DFT results

amorphous InGaZnO4, O atom (bonded to 4 Zn; 2.78 Å from the defect) at an O vacancy holding one H (charge -1; as H on metal; the missing O was bonded to 1 In, 1 Ga and 1 Zn; nearest metals Ga at 1.4 Å, In at 1.7 Å, Zn at 2.2 Å, Zn at 3.3 Å and In at 3.5 Å) / r2SCAN (remark: such values missed their lab check; a learned potential made the glass; metals trap two of the electrons, and in HSE06 such forms are almost never as stable as charge +1) / ¹⁷O quadrupole coupling constant (C_Q) 2.62 MHz / ηQ 0.63